Simulation summary

We ran r²SCAN on cubic VN (space group Fm-3m, #225) (stretched along [111], otherwise unconstrained) (remark: in r2SCAN the structure is unstable, or nearly so, even before it's strained) and found that its length of the most stretched V–N bond at 0% tensile strain is 2.050 Å, its length of the most stretched V–N bond at 1% tensile strain is 2.052 Å, its length of the most stretched V–N bond at 2.5% tensile strain is 2.057 Å, its length of the most stretched V–N bond at 5% tensile strain is 2.064 Å, its length of the most stretched V–N bond at 7.5% tensile strain is 2.071 Å and its length of the most stretched V–N bond at 10% tensile strain is 2.079 Å.

We ran r²SCAN+rVV10 on Cr-substituted polar orthorhombic HfO2 with Cr on 12.5% of cation sites and 3.12% of the O sites vacant to compensate it (fully relaxed, one Hf28Cr4O62 SQS, uniform switching through the tetragonal P4_2/nmc structure) (remark: the tetragonal structure is distorted) and found that its transition-state volume per cation is 32.92 Å^3 and its calculated bandgap (at the transition state) is 2.25 eV.

We ran TASK on a regular Si-Si bond plus N near the Si4O5N2-on-Si(001) interface (1.0 angstroms inside the silicon from interface 1) (remark: one site in one model; the same calculation in HSE06 missed its lab check) and found that its 0/-1 trap level above the silicon valence band edge is 0.11 eV.

When a top In atom (originally bonded to 3 O and 3 F) carrying 2 NH2 (the surface has 2 F fewer) on fluorinated bixbyite In2O3(111), with 3.4 F per nm² (1.78 nm² cell) is calculated with r²SCAN+rVV10, the Bader atomic charge of In is 1.92 e, the total net charge on the ligands (Bader) is -1.05 e, the outward relaxation of the In atom is 0.18 Å, the shortest In-surface bond distance, d_min is 2.15 Å and the residual coordination number of the In atom to the surface is 4.

When O vacancy with added N near the amorphous Al2O3/amorphous InGaZn4O7 interface (at a depth of 0.2 Å in amorphous Al2O3 from interface 1) is calculated with HISS (remark: one site in one model; shallow levels aren't counted; the passivant doesn't stay bonded at the defect; the defect moves or rebonds away from this site; includes a wider rearrangement of the stack; a more oxidized form may be more stable; a charge that is stable in HSE06 wasn't tried in r2SCAN), the preferred charge state for a Fermi level at the valence band top of amorphous InGaZn4O7 is 5 e.

When a pair made of a zinc-on-aluminum substitution and a zinc-on-aluminum substitution in AlN (charge 0, spin 1, about Cs symmetry, nucleus: Al with 4 N at 1.87 to 1.90 Å, 2.91 Å from the atom with the most spin) is calculated with HSE (remark: sensitive to the k-mesh; the isotropic part lacks core polarization), the a_iso(²⁷Al) is -10.8 MHz and the axial part b of the aluminum-27 hyperfine interaction (A∥ = A_iso + 2b) is 0.44 MHz.

We ran r²SCAN molecular dynamics on the recoil ejection of Pd from the surface of clean (100) surface of palladium (outermost Pd atom (8 Pd–Pd bonds to the surface) given a recoil energy of 5.426 eV along the outward normal, 1.21 nm² cell, 0 K, single trajectory) and found that its normal translational energy En of Pd at time 172.54 fs is 0.72 eV and its normal translational energy En of Pd at time 220.54 fs is 0.49 eV.

When an added Ag atom in a-AlN (q = +1, cell-to-cell mean) is calculated with r²SCAN (remark: not checked against measurements; a learned potential made the glass; a lower path may be missing), the Em for migration 10 Å away from the lowest-energy site is 2.84 eV.

When N2 adsorbed on Al/Cu-terminated η2-CuAl (001) (b < c < a axis convention) is calculated with rev-vdW-DF2, the ΔE_ZPE upon adsorption is 0.03 eV, the net Bader charge of the adsorbate is -0.30 e, the work-function difference between the surface with and without the adsorbate, one adsorbate per 1.23 nm² is -0.03 eV and the highest-frequency harmonic mode of the adsorbate is 2125 cm⁻¹.

We ran harmonic transition-state theory on optB88-vdW//rev-vdW-DF2 on the reaction Ru(CH2CHCHCH2)(PhEt)* + O* → Ru(CH2CHCHCH2)* + cyclo[C(CH2CH3)(O)CHCHCHCHCH]* on Ru(0001) (PhEt: ethylbenzene) (remark: the same calculation in rev-vdW-DF2 missed its lab check on barriers; the saddle is only one stage's, and another may be higher; a lower path, on which other bonds change too, may exist; the barrier may be far too high, as the path may not begin at the reactant's lowest pose; the path may not begin at the reactant's pose; DFT didn't follow the whole path) and found that its log10 of the reverse rate coefficient in s⁻¹ per surface site at 300 °C, for unit coverages of the reacting species is 1.5.

When an extra F atom in amorphous Ta75Si25 (mean over cells) is calculated with r²SCAN (remark: not checked against measurements; a most stable site has a host atom moved to another place, and a lower one may have been missed; a learned potential made the glass), the zero-point energy correction to E_sol at the most stable site, F2(g) reference is 0.04 eV and the zero-point correction to the activation energy of diffusion is -0.02 eV.

We ran ωB97M-V/C-PCM//B3LYP-D4 on HO2⁻-mediated Ge–Ge bond oxidation of the Ge model cluster Ge(OH)2F–GeH3 in water (multistep oxidation in 1 M etchant with 3 extra explicit solvent waters) (remark: this method missed its lab check; probably too high, as this functional overestimates saddles with a long O-O bond) and found that its Gibbs energy at 25 °C of the 2nd TS (forming bond Ge–O, breaking bonds Ge–Ge and O–O) minus that of the separated reactants is 42.0 kJ mol⁻¹.

We ran GGA-PBEsol on the band of the C-H stretch of CH bonded to two C and Hf (8 modes per cell) at the reacting site after the step O-H* + Hf(MeCp)2Me(OMe) → O-Hf(MeCp)2Me* + MeOH on (101)-oriented alpha-cristobalite SiO2 with 4.9 Q3 Si-OH surface sites per nm² (1.6 nm² supercell) (remark: not checked against measurements; the product may have lower forms; rough, from few k-points) and found that its IR intensity per cell summed over both in-plane directions is 39 km/mol.

We ran r²SCAN+rVV10 on a polar tetragonal (P4mm) PbZr0.5Ti0.5O3(001) slab between the (001) faces of two short-circuited chromium electrodes (16 cation planes thick, ending in (Zr,Ti)O2 below and PbO above, ordered alloy, bcc Cr strained to fit the film, abrupt single-domain model, polarized toward the top interface, planes counted from the interface that the polarization points away from) (remark: not checked against measurements) and found that its local cation–anion polar displacement normal to the interface at cation plane 13 is 0.36 Å, its local cation–anion polar displacement normal to the interface at cation plane 14 is 0.43 Å, its local cation–anion polar displacement normal to the interface at cation plane 15 is 0.40 Å and its local cation–anion polar displacement normal to the interface at cation plane 16 is 0.10 Å.

When aqueous-phase B–O bond scission by H2O, assisted by NH3, in the B(OH)F–OSi(OH)3 cluster model of borosilicate glass (3 additional explicit water molecules, 1 M etchant, associative mechanism) is calculated with ωB97M-V/SMD//B3LYP-D4 (remark: this method missed its lab check), the relative Gibbs energy of the pre-reactive complex (25 °C, separated reactants as zero) is 18.8 kJ mol⁻¹, the Gibbs free energy of the first transition state (B-O bond formation) relative to the separated reactants at 25 °C is 23.6 kJ mol⁻¹, the ΔG for forming the first intermediate, an adduct, from the separate reactants at 25 °C is 6.7 kJ mol⁻¹, the ΔG(separated reactants → adduct Int2) at 25 °C is -30.3 kJ mol⁻¹, the Gibbs free energy of TS3 (B-O bond cleavage) relative to the separated reactants at 25 °C is 23.8 kJ mol⁻¹ and the ΔG of the product complex vs. separated reactants (25 °C) is 2.1 kJ mol⁻¹.

We ran TASK on an Al vacancy near the interface of SiO2 on the polar faces of Al0.25Ga0.75N (5.8 Å into the Al0.25Ga0.75N from interface 1, the metal face, (0001), of Al0.25Ga0.75N against SiO2, at a site bonded to 4 N) (remark: one site in one model; the defect moves or rebonds away from this site; not converged with the cell's size; an unsure charge correction; a broken-symmetry spin state; the same calculation in HSE06 missed its lab check) and found that its Hubbard U of the defect level, U_eff, with q = +2 as the middle charge state is -0.44 eV.

We ran HSE on substitutional Nb on the Sn site in freestanding 1T-SnS2 monolayer (remark: such sites, shapes and spins missed their lab check) and found that its net magnetic moment from spin at q = +1 is 0.0 μ_B, its nearest-neighbour Nb–S distance in charge state +1 is 2.33 Å, its q_Bader(Nb), charge state +1 is 2.09 e, its net magnetic moment from spin at q = 0 is 1 μ_B, its nearest-neighbour Nb–S distance in charge state 0 is 2.38 Å and its q_Bader(Nb), charge state 0 is 1.99 e.

We ran PBEsol on r²SCAN geometries on an added P atom in a-Ru80P20 (initially placed in the largest voids and relaxed, averaged over sites) (remark: the same calculation in r2SCAN missed its lab check; a learned potential made the glass; some hops don't start from their lowest state; other atoms move most in some hops; single hops understate the barrier to diffusion) and found that its min Em (single hop) is 0.71 eV.

We ran RPBE at r²SCAN's lattice on a pair made of an interstitial beryllium atom and a boron-on-gallium substitution in GaN (charge +2, Cs symmetry, local vibrational mode: the highest of 13, mainly a stretch of N-B) and found that its harmonic vibrational frequency is 1131 cm⁻¹.

When Pt on Si's site with added H near the interface of SiO2 on Si0.75Ge0.25(001) strained to Si (d_int = 3.4 Å (in Si0.75Ge0.25, from interface #1)) is calculated with HSE (remark: one site in one model; this method missed its lab check), the Fermi-contact term A_iso for Pt-195, atom of highest spin density, q = 0 is -253.9 MHz.

When an In atom (bonded to 6 O; 3.07 Å from the defect) at an O vacancy holding two H (charge +2; as one H on metal and a hydroxyl; the missing O was bonded to 3 Ga; nearest metals Ga at 1.8 Å, Ga at 2.3 Å, Ga at 2.7 Å, Ga at 3.0 Å and Ga at 3.0 Å) in amorphous In-Ga oxide (In:Ga = 1:2) is calculated with HSE06 on r²SCAN geometries (remark: such values missed their lab check, which had only other elements; a learned potential made the glass), the ¹¹⁵In NQCC (C_Q) is 335 MHz.

We ran r²SCAN+rVV10 on the reaction Ca* + F* + HNMe2(g) → Ca(NMe2)* + HF(g) at a top Ca atom (originally bonded to 7 F) on CaF2 (111) (surface unit cell of 1.52 nm²) (remark: not checked against measurements) and found that its reaction energy of the ligand's uptake is 2.20 eV.

We ran ωB97M-V/C-PCM//B3LYP-D4 on H2PO4⁻-mediated Si–O bond scission in [Si(OH)3–OB(OH)3]⁻ (borosilicate glass cluster model) in water (3 additional explicit water molecules, 1 M etchant, associative mechanism) (remark: this method missed its lab check; the change with temperature is unreliable; continuum solvation is poor at so high a charge) and found that its log₁₀(k_TST/s⁻¹) per bond (80 °C, [etchant] = 1 M) is 3.9 and its log₁₀(k_TST/s⁻¹) per bond (160 °C, [etchant] = 1 M) is 4.0.

When the reaction Ti(C6H6)2* → Ti(cyclo[CCHCHCHCHCH])(C6H6)* + H* on Si-terminated C54-TiSi2(111) precovered with 13.2 H per nm² (1.82 nm² surface supercell) is calculated with r²SCAN+rVV10//rev-vdW-DF2 (remark: the same calculation in rev-vdW-DF2 missed its lab check on clean surfaces' barriers; the surface itself rearranges; the layer rearranges into a lower form than its reference; the layer has a lower arrangement that the search missed; counts from the reactant's rearranged layer; the search may have missed a lower arrangement of the layer; may include a further rebuilding of the surface), the Ea from the adsorbed reactant is 1.02 eV.